Computed values

We ran HSE06 on 9R-barium manganese trioxide(10-11) (outermost layer Ba, subsurface O, from the bulk band edges) and found that its ionization potential is 5.82 eV.
We ran r2SCAN on the (010) surface of SrCaYBiO6 [P-1] (ending in O over O and SrO, from the bulk band edges) and found that its ionization potential is 6.58 eV.
We ran HSE06 on hexagonal Ba2InAlO5(10-10) [P63/mmc, #194] (outermost layer half a layer of O, subsurface Ba3In2O2, 4 O and Ba2Al4O4, from the bulk band edges) and found that its ionization potential is 6.00 eV.
When monoclinic Sc2GeO5(110) [C2/c, #15] (outermost layer O, subsurface 2 O, from the bulk band edges) is calculated with r2SCAN, the ionization potential is 7.25 eV.